{"formula": "LaNa2KI6", "sg": "R3", "case": "+0.5% biaxial strain in the (0001) plane", "xc": "PBEsol", "energy relative to the unstrained structure [meV atom⁻¹]": 0.105, "⟨σ∥⟩ (tension positive) [GPa]": 0.080}
{"formula": "SiO2", "sg": "P21/c", "case": "+1.5% biaxial strain in the (100) plane, other dimensions held", "xc": "r2SCAN", "energy relative to the unstrained structure [meV atom⁻¹]": 0.633, "⟨σ∥⟩ (tension positive) [GPa]": 0.974}
{"formula": "ordered Hf0.25Zr0.5Ti0.25O2", "sg": "I-42m", "case": "+2% biaxial strain in the (001) plane", "xc": "r2SCAN+D3(BJ)", "energy relative to the unstrained structure [meV atom⁻¹]": 13.98, "⟨σ∥⟩ (tension positive) [GPa]": 9.989}
{"formula": "CdSrCs2Cl6", "sg": "Fm-3m", "case": "-0.8% biaxial strain in the (110) plane", "xc": "PET-OMAD-S (machine-learned potential)", "energy relative to the unstrained structure [meV atom⁻¹]": 0.570, "⟨σ∥⟩ (tension positive) [GPa]": -0.366}
{"formula": "Zn4SSe2Te", "sg": "I-42m", "case": "-1% uniaxial strain along [001]", "xc": "r2SCAN", "energy relative to the unstrained structure [meV atom⁻¹]": 0.362, "uniaxial stress (+ tensile, − compressive) [GPa]": -0.495}
{"formula": "GaBNP", "sg": "P3m1", "case": "-4.5% biaxial strain in the (10-10) plane, other dimensions held", "xc": "PBEsol", "energy relative to the unstrained structure [meV atom⁻¹]": 75.63, "⟨σ∥⟩ (tension positive) [GPa]": -24.88}
{"formula": "B19 PtTi", "case": "+1% biaxial strain in the (001) plane", "xc": "EAM (force field)", "energy relative to the unstrained structure [meV atom⁻¹]": 1.994, "⟨σ∥⟩ (tension positive) [GPa]": 1.950}
{"formula": "TaN", "sg": "I41md", "case": "+2.4% biaxial strain in the (001) plane", "xc": "PBEsol", "energy relative to the unstrained structure [meV atom⁻¹]": 30.64, "⟨σ∥⟩ (tension positive) [GPa]": 18.90}
{"formula": "TaLiNa2S4", "sg": "P-42m", "case": "+1% uniaxial strain along [100]", "xc": "PBEsol", "energy relative to the unstrained structure [meV atom⁻¹]": 0.270, "uniaxial stress (+ tensile, − compressive) [GPa]": 0.241}
{"formula": "WSTe", "sg": "R3m", "case": "+2% biaxial strain in the (0001) plane", "xc": "SevenNet-0+D3(BJ) (machine-learned potential)", "energy relative to the unstrained structure [meV atom⁻¹]": 7.470, "⟨σ∥⟩ (tension positive) [GPa]": 2.891}
{"formula": "BaCaS2", "sg": "R-3m", "case": "-0.8% biaxial strain in the (0001) plane", "xc": "PET-MAD-S 1.6 (machine-learned potential)", "energy relative to the unstrained structure [meV atom⁻¹]": 1.040, "⟨σ∥⟩ (tension positive) [GPa]": -0.746}
{"formula": "HgAg2GeSe2Te2", "sg": "Fmm2", "case": "+3% uniaxial strain along [100]", "xc": "PBEsol", "energy relative to the unstrained structure [meV atom⁻¹]": 2.464, "uniaxial stress (+ tensile, − compressive) [GPa]": 0.901}